{"compound": "Mg2CdPd3Zn2", "space_group": "Immm", "method": "rev-vdW-DF2", "remark": "doubtful: it includes the strain energy of another functional's geometry", "mixing energy relative to Mg3Pd3Zn2 and Cd3Pd3Zn2 in the Immm structure [meV per atom]": -19.73}